Computed values

At the r²SCAN+rVV10 level, the point defect F_S in niobium monosulfide in P-3m1, No. 164 (substitution level 1/18) shows an average DOS within approximately ±0.4 eV of the Fermi level of 0.577 states/eV per atom.
At the r²SCAN level, a Sr2Cu2ZnO2Se2(100) slab in I4/mmm, No. 139 (t_film = 8.1 Å) shows a surface energy of 0.85 J/m2.
At the PBEsol level, a lithium hexafluorophosphate(001) slab in Fm-3m, No. 225 (t_film = 14.6 Å) shows a surface energy of 0.08 J/m2.
At the PBEsol level, the neutral point defect H_i in La3Y5S8 in R-3m, No. 166 (32-atom cell, chemical potentials of the pure elements) shows a defect formation energy of -0.07 eV.